Mn_6 cluster on the clean Ti-terminated TiN(111) surface, energetically preferred flat adsorption geometry | DFT-PBEsol (remark: the slab's magnetism may be an artefact) | minimum intra-cluster Mn-Mn bond length: 2.51 angstrom | d_min to surface Ti: 2.56 angstrom | Bader net charge on the supported cluster (positive = electron-deficient): -2.52 e | net spin magnetisation of the cluster by Hirshfeld partitioning: 0.6 Bohr magnetons | binding energy of the cluster to the surface, relative to the free cluster in the same frozen geometry (positive if bound): 14.86 eV